At the r2SCAN meta-GGA level, In3AsS3 (Cm) (remark: doubtful) shows a harmonic mean of the directional hole effective masses of 0.710 m_e. At the r2SCAN meta-GGA level, BaPbSrBN3 (I4/mmm) (remark: doubtful) shows a harmonic mean of the directional hole effective masses of 0.659 m_e. At the LAK level, SnSSe (P63mc) shows a harmonic mean of the directional hole effective masses of 0.906 m_e. At the r2SCAN meta-GGA level, WMo3Cu4O14 (P1) shows a harmonic mean of the directional hole effective masses of 2.020 m_e and a mixing enthalpy with respect to P-1 Cu2Mo2O7 and P-1 Cu2W2O7 of -2.502 meV per atom.